Calculated properties

Q: What does PBEsol+DMFT give for Zr₆RuSi₂ in P6̄2m, no. 189?
A: The calculated E_gap is 0.00 eV.

Q: What does HSE12s give for a (110) slab of Ag₃Cu₇ in P4/mmm, no. 123 (8.0 Å thick film)?
A: The calculated E_gap is 0.00 eV.

Q: What does HSE give for a (100) slab of LaPdBi₂ in P4/nmm, no. 129 (9.3 Å thick film)?
A: The calculated E_gap is 0.00 eV.

Task: estimate the GGA-PBEsol result for a (101) thin film of Nb₂Co (thickness ≈ 10 Å, Mn substituted for the outermost Co).
Answer: calculated E_gap 0.00 eV

Q: What does GGA-PBEsol give for HfGaTl₂ in Fmmm, no. 69?
A: The calculated E_gap is 0.00 eV.

Task: estimate the HSE12s result for a (110) slab of AgHS in Ama2, no. 40 (8.6 Å thick film).
Answer: calculated E_gap 2.84 eV

Q: What does r²SCAN give for a (100) slab of RbNaZnS₂ in C2/c, no. 15 (10.1 Å thick film)?
A: The calculated E_gap is 2.05 eV.

Task: estimate the r²SCAN+rVV10 result for a (112̄0) slab of ZnAlAsS in R3m, no. 160 (3.9 Å thick film).
Answer: calculated E_gap 3.02 eV